First-principles data

vdW-DF-cx predicts that Cd substituting for Mg (site 3 of 3) in Mg5In6Ga (Immm) (10% Cd) has a DOS near EF (about ±0.4 eV) of 0.382 states/eV per atom.
HSE03 gives Mg₆RhBi₂ (No. 189) (remark: doubtful) a DOS near EF (about ±0.2 eV) of 0.230 states/eV per atom.
r2SCAN gives the neutral V(Ba) defect in BaLaNO (No. 26) (32-atom cell, from the pure elements) (remark: doubtful: it relaxed to a cell whose proportions differ from the given one's by over 8%) a formation energy of 5.03 eV.
PET-OMat-S (machine-learned potential) gives the (100) facet of PdNiGeSi (No. 31) (6.7 Å film) a surface formation energy of 1.19 J m⁻².
PBEsol gives CoNi2Zn (P4/mmm) a ΔHf of -0.10 eV per atom.
HSE06 gives MgZnPt₆ (No. 225) a theoretical band gap Eg of 0.00 eV.
rVV10 gives a sheet of Bi₂Sb₄SeTe₈ (No. 8) (2 layers) (remark: doubtful) an E_vac − E_VBM of 5.01 eV.
rVV10 gives a sheet of MnS2 (R-3m) (1 layer) a magnetic moment per atom of 0.98 μB/atom.
HSE06 gives the (101̄0) facet of IrRh₂CoAl₄ (No. 166) (4.8 Å film) a DOS near EF (about ±0.2 eV) of 0.336 states/eV per atom, a spin polarisation in the vicinity of the Fermi level of -12.75 % and a max. atomic spin moment ms of 1.950 μ_B.
PBEsol+SOC predicts that MoTlOI4 (C2) (remark: not the ground state) has a magnetic moment per atom of 0.13 μB/atom.
optB88-vdW gives the P(C) defect (site 4 of 4) in Ti₂TaNbC₄ (No. 25) (1 in 16) a DOS near EF (about ±0.4 eV) of 0.325 states/eV per atom.
HSE12s gives the (110) facet of TaTcIrAl (No. 216) (13.1 Å film) a work function of 4.64 eV.
PBEsol predicts that Ti₄In₃ (No. 176) has a C33 of 174.9 GPa, a C44 of 18.55 GPa, a ν_VRH of 0.366, a polycrystalline longitudinal sound velocity of 4.629 km/s, a transverse sound velocity vt of the polycrystalline aggregate of 2.129 km/s and a ΘD (elastic) of 270.1 K.
HSE06 predicts that Al substituting for Zn in CsRb3Zn2Sn2 (Pm) (1 in 8) has a theoretical largest spacing between adjacent energy levels near the Fermi level of 0.320 eV, a theoretical ε(lowest unoccupied) − ε(highest occupied) of 0.320 eV, a net spin magnetization integrated over the cell of 1 μ_B and a max. atomic spin moment ms of 0.118 μ_B.
DD-RSH-CAM predicts that the H(O) defect in γ-Mg₂GeO₄ (1 in 32) (remark: doubtful) has a theoretical largest spacing between adjacent energy levels near the Fermi level of 3.506 eV. When Mg2GeO4 (spinel, Fd-3m) is measured, the optical gap is 5.1 eV (film, spectroscopic ellipsometry).
HISS predicts that the (010) facet of Ta₄CN (No. 12) (7.7 Å film) has a theoretical band gap Eg of 0.00 eV.
HLE16 predicts that rhombohedral BiFeO₃ has a max. atomic spin moment ms of 3.894 μ_B. When BiFeO3 (R3c) is measured, the ordered moment is 3.7 μB (perovskite, for Fe, neutron diffraction).
MACE-MPA-0 (machine-learned potential) predicts that the Zr(Pd) defect in FeSi-type PdAl (1 in 16) has a ΔE_sub of 2.19 eV.
HSE06 predicts that a neutral Pt vacancy in Co2Pt3Ni (P-3) (36-atom cell) (remark: doubtful: the cells may be in different spin or electronic states, so their differences needn't come from the stated change) has a DOS near EF (about ±0.4 eV) of 0.281 states/eV per atom, a spin polarisation in the vicinity of the Fermi level of -0.01 %, a net spin magnetization integrated over the cell of 38.48 μ_B and a max. atomic spin moment ms of 2.434 μ_B.
PBEsol gives the Co(Pt) defect in LaPtCu₄ (No. 187) (1 in 6) a DOS near EF (about ±0.4 eV) of 0.480 states/eV per atom.
MS1 predicts that a sheet of NiSe₂ has an E_vac − E_VBM of 5.02 eV.
LDA predicts that the (010) facet of KAuSe (No. 63) (12.2 Å film) has an E_vac − E_VBM of 4.46 eV.
r2SCAN predicts that the neutral In(Sb) defect in In₃GaAs₃Sb (No. 1) (32-atom cell, from the pure elements) has a formation energy of 1.45 eV.
r2SCAN gives a neutral Ca interstitial in Ca6MgGa (I4/mmm) (32-atom cell, from the pure elements) (remark: doubtful: a label or description may not fit the structure that was computed) a formation energy of 0.99 eV.
r2SCAN+rVV10 predicts that the P(O) defect (site 1 of 2) in Sc₂CoSnO₆ (No. 146) (1 in 24) has a net spin magnetization integrated over the cell of 11 μ_B and a max. atomic spin moment ms of 2.621 μ_B.
HSE06 gives the Ga(In) defect (site 2 of 2) in KInBr₃ (No. 147) (1 in 8) a theoretical largest spacing between adjacent energy levels near the Fermi level of 3.459 eV and a theoretical ε(lowest unoccupied) − ε(highest occupied) of 3.459 eV.
HSE06 predicts that the (001) facet of monoclinic CoGeO₃ (4.9 Å film) has an E_vac − E_VBM of 7.23 eV.
r2SCAN gives the neutral Pd(Co) defect (next to 1 Pd and 6 Te) in Co₂PdNiTe₆ (No. 146) (30-atom cell, from the pure elements) (remark: doubtful: it relaxed to a cell whose proportions differ from the given one's by over 8%) a formation energy of -0.65 eV.
PBEsol predicts that the (001) facet of KTiPSe₅ (No. 12) (13.1 Å film) has a surface formation energy of 0.06 J m⁻².
PBEsol predicts that the (110) facet of Mn₂FeAl₃ (No. 123) (4.0 Å film) has a magnetic moment per atom of 1.31 μB/atom.
HSE06 predicts that the Sb(Te) defect (site 5 of 6) in WMo₃S₂Te₆ (No. 156) (1 in 18) has a theoretical ε(lowest unoccupied) − ε(highest occupied) of 0.000 eV.
PBEsol gives Co substituting for Ni (site 3 of 5) in Ni12AlAs3 (P4/mmm) (4.17% Co) a DOS near EF (about ±0.4 eV) of 0.786 states/eV per atom.